Cl2 precursor or reactant on an unpassivated β-Ga2O3(010) surface, molecular adsorption, coverage 0.73 nm⁻²; RPBE-D3//r2SCAN+rVV10 (remark: not checked against measurements; the surface is metastable, as it has a lower form; at best metastable, as a reacted form is lower in r2SCAN+rVV10); energy of adsorption, negative when adsorption is favorable: -0.63 eV
gas-phase dissociation SiMe3Et → SiMe2Et + CH3; B2GP-PLYP-D3(BJ)//ωB97X-D3(BJ) (remark: not checked against measurements); 0 K bond dissociation energy: 3.85 eV
single adsorbed copper atom on (0001)-oriented ruthenium strained 3% in biaxial tension; PBEsol (remark: the same calculation in r2SCAN+rVV10 missed its lab check on metal adatoms); adatom adsorption energy E_ads (gas-phase atom as zero, negative if bound): -3.676 eV
reaction Ru(Me-amd)2(CO)* → Ru(Me-amd)(CO)* + Me-amd* on Al-terminated RuAl(100), Me-amd: N,N'-dimethylacetamidinate; r2SCAN+rVV10//rev-vdW-DF2 (remark: the same calculation in rev-vdW-DF2 missed its lab check; the barrier may be too low, as DFT didn't follow the whole path); forward barrier Ea,fwd, referenced to the adsorbed reactant: 0.56 eV
perovskite phase of SrTiO3, (001) film clamped to the lattice of SrRuO3, space group Cc, pseudocubic axes a ≤ b; PBEsol (remark: not checked against measurements; functionals disagree on how polar it is; the cell is polar, so this may be a frozen ferroelectric's response; its symmetry isn't settled; omits the quantum motion that keeps real SrTiO3 non-polar); ionic dipole moment per unit volume from formal charges: 14.2 μC/cm²
gaseous SnH2Br2, name: dibromodihydridotin; ωB97M-V//ωB97X-D3(BJ); tin 5p content of the orbital containing the added electron in the relaxed negative ion: 37 %; bromine 4p content of the orbital containing the added electron in the relaxed negative ion: 34 %; tin 5s content of the orbital containing the added electron in the relaxed negative ion: 21 %; hydrogen 1s content of the orbital containing the added electron in the relaxed negative ion: 5 %; excess-electron orbital RMS radius (optimised anion): 2.3 Å
Ti(CH3C(CH2)CH3)Br3 adsorbed on Al-terminated γ-TiAl(110); rev-vdW-DF2 (remark: some starts fell apart, so it may be short-lived); shortest adsorbate-to-substrate Ti–Al bond distance: 2.72 Å; minimum Ti-Ti bond length between adsorbate and surface: 2.75 Å; shortest adsorbate-to-substrate Br–Al bond distance: 2.49 Å; shortest adsorbate-to-substrate C–Al bond distance: 2.10 Å; longest Ti-Br bond length in the adsorbate: 2.71 Å; d_Ti–C of the adsorbed species: 2.45 Å
amorphous In-Ga-Zn oxide (In:Ga:Zn = 1:3:2), Zn atom (bonded to 4 O; 3.87 Å from the defect) at interstitial H (charge -1; as a hydroxyl; nearest metals Ga at 2.4 Å, Ga at 2.4 Å, In at 2.6 Å, In at 2.6 Å and Ga at 3.0 Å); LAK on r2SCAN geometries (remark: such values missed their lab check; a learned potential made the glass; it may ionize in a larger cell; metals trap two of the electrons, and in HSE06 such forms are almost never as stable as charge +1); ⁶⁷Zn quadrupole coupling C_Q (eQV_zz/h): -23.2 MHz
pristine TiN(100), O atom (bonded to C, and to Ti of the surface; accepting an H bond from O) of intact adsorbed acetylacetone (enol), areal coverage of 0.86 per square nanometer; r2SCAN ΔSCF on r2SCAN+rVV10 geometries (remark: its lab check passed, but had no case like this); BE(O 1s) relative to the Fermi edge with single-line experimental calibration: 531.39 eV
alpha-quartz SiO2 in P3221, S on O's site, charge +1, spin 1/2, about C1 symmetry, nucleus: S with 2 Si at 2.17 to 2.18 Å, part of the defect and with the most spin; HSE06 (remark: the isotropic part lacks core polarization); ³³S principal hyperfine coupling constant of smallest magnitude: -56.5 MHz; intermediate-magnitude principal value of the ³³S hyperfine tensor: -58.4 MHz; ³³S HFC tensor principal component (largest in magnitude): 192 MHz
HfZrO4 in P21, gadolinium substituting for zirconium (GdZr), atomically ordered alloy; r2SCAN with HSE06 band edges + a polaron self-interaction correction (remark: a charge may not be stable; the host's gap may be too narrow; the carriers probably lie mostly on the host's atoms; this method missed its lab check; 4f levels left out); charge-state transition level (-1/0) referenced to the VBM: 0.77 eV; charge-state transition level (-1/0) under the CBM: 4.94 eV
O vacancy–S complex near the amorphous Al2O3/bixbyite In2O3(001) interface, 0.1 Å deep in a-Al2O3, measured from interface 1; r2SCAN (remark: one site in one model; shallow levels aren't counted); stable defect charge at EF = 0, with EF measured from the VBM of bixbyite In2O3: 2 e; thermodynamically stable charge state q at EF = Ec of bixbyite In2O3: 0.00 e
transfer of one H atom from adsorbed cyclo[CCHCHCHCHCH] to the surface, giving cyclo[CCCHCHCHCH]*, on the silicon-terminated (110) facet of Mo3Si; rev-vdW-DF2 (remark: this method missed its lab check); forward barrier Ea,fwd, referenced to the adsorbed reactant: 0.78 eV
reaction Ni(cyclo[CCHCHCHCH])(Cp)* → Ni(Cp)* + cyclo[CCHCHCHCH]* on Si-terminated NiSi2(111); r2SCAN+rVV10//rev-vdW-DF2 (remark: the same calculation in rev-vdW-DF2 missed its lab check); forward barrier Ea,fwd, referenced to the adsorbed reactant: 0.24 eV
cleavage of the (CF3)2CFCO–CF3 bond in gas-phase C5F10O, parent molecule: perfluoro(3-methyl-2-butanone); ωB97M-V//ωB97X-D3(BJ) (remark: not checked against measurements); 0 K bond dissociation energy: 3.51 eV
amorphous RuO2 film on Ru(0001) bearing 3.8 OH/nm² (model of the native oxide on Ru), reaction Ru(tmm)(CO)3 → Ru(tmm)(CO)2* + CO (Ru(tmm)(CO)3 = tricarbonyl(trimethylenemethane)ruthenium) at a full inhibitor layer of acetic acid (bound by AcOH + OH* → C2H3O2* + H2O; 3.8 per nm²), A = 1.57 nm², P = 10 Pa; transition-state theory on rev-vdW-DF2//r2SCAN+rVV10 (remark: not checked against measurements; from a constrained structure, not a true saddle; its electronic state is in doubt; one patch of a glass that a learned potential made; the true top may be higher; with estimated vibrations); log₁₀ of the net reaction rate per surface site (s⁻¹) at 150 °C, side reactions ignored: -15.2; log₁₀ of the net reaction rate per surface site (s⁻¹) at 250 °C, side reactions ignored: -12.5; log₁₀ of the net reaction rate per surface site (s⁻¹) at 350 °C, side reactions ignored: -10.7
first intermediate in the aqueous cleavage of the Si-O bond of Si(OH)3-OAl(OH)2(H2O) (a cluster model of a silicate of Al) by water (helped by H3PO4), 3 further explicit waters, etchant at 1 mol/L, associative path; at this point: adduct; B3LYP-D4/C-PCM; internuclear distance of the scissile Si–O bond to the leaving group: 1.612 Å
amorphous In-Ga-Zn-O (In:Ga:Zn = 1:4:1), O atom (bonded to 2 In and 2 Ga; 3.79 Å from the defect) at interstitial H (charge -1; as a hydroxyl; nearest metals Ga at 2.4 Å, Ga at 2.5 Å, Ga at 2.9 Å, In at 3.1 Å and Ga at 3.3 Å); HSE06 on r2SCAN geometries (remark: such values missed their lab check; a learned potential made the glass; metals trap two of the electrons, and in HSE06 such forms are almost never as stable as charge +1); ¹⁷O quadrupolar coupling constant C_Q: -2.23 MHz
atomic Al adsorbed on Al-terminated Al3Ta(110); optB88-vdW//rev-vdW-DF2 (remark: the same calculation in rev-vdW-DF2 missed its lab check); E_form relative to bulk Al: 0.22 eV
H2 on Cp-precovered Rh(111) (2.5 Cp/nm²), lateral cell area: 1.57 nm²; rev-vdW-DF2 (remark: an adsorbed state may be short-lived); shortest adsorbate-to-substrate H–Rh bond distance: 1.66 Å; H–H bond length in the adsorbate: 0.98 Å
interstitial O in amorphous InGaZnO4 of low density (5.24 g/cm³), at a site where it rests at charge 0 as a peroxide ion, with O bonded to Ga at 1.86 Å, In at 2.18 Å, and O bonded to Zn at 2.02 Å, In at 2.18 Å; HSE06 (relaxed in HSE06) (remark: a learned potential made the glass; not checked against measurements, and a related check on crystals missed; one site in one model); charge-state transition level (-1/0) under the CBM: 0.55 eV; charge-state transition level (-2/-1) under the CBM: 1.33 eV; charge-state transition level (-2/0) referenced to the VBM: 1.56 eV; charge-state transition level (-1/0) referenced to the VBM: 1.95 eV; charge-state transition level (-2/-1) referenced to the VBM: 1.17 eV
otherwise H-covered Si(110), band of the Si-H stretch of SiH bonded to three Si (one mode per cell) at the reacting site after the step SiH3* → SiH* + H2(g) (at two bonded surface atoms (Ge-SiH3 and Ge-H)), 1.3 nm² cell; r2SCAN+rVV10 (remark: the product may have lower forms); harmonic frequency: 2161 1/cm; anharmonic frequency (Morse estimate): 2082 1/cm; vibrational wavenumber in the harmonic approximation with hydrogen exchanged for deuterium: 1554 1/cm
the aqueous cleavage of the Si-O bond of Si(OH)3-OGe(OH)3 (a cluster model of SiGe's oxide) by water (helped by H3PO4), 3 further explicit waters, etchant at 1 mol/L, associative path; ωB97M-V/SMD//B3LYP-D4 (remark: this method missed its lab check); ΔG of the reactant complex vs. separated reactants (25 °C): 18.7 kJ mol⁻¹; relative Gibbs energy of intermediate 1 (adduct, 25 °C, separated reactants = 0): 59.5 kJ mol⁻¹; Gibbs energy ΔG at 25 °C of transition state 2 (2 hydrogen transfers) referenced to infinitely separated reactants: 72.4 kJ mol⁻¹; free energy of intermediate 2 (an adduct) with respect to the isolated reactants at 25 °C: 69.0 kJ mol⁻¹; ΔG‡ for H transfer via TS3 measured from the separated reactants at 25 °C: 69.8 kJ mol⁻¹; ΔG(separated reactants → adduct IM3) at 25 °C: 66.2 kJ mol⁻¹
the gas-phase dissociative electron attachment e⁻ + AlCl3(NCMe) → AlCl2(NCMe)⁻ (as loosely held pieces) + Cl, NCMe: acetonitrile; PBE0-D3(BJ)//ωB97X-D3(BJ) (remark: not checked against measurements); thermodynamic threshold energy at 0 K: 3.34 eV